ordered Hg0.6Zn0.4Te0.2Se0.8 [Imm2] by HSE06 → calculated band gap 0.25 eV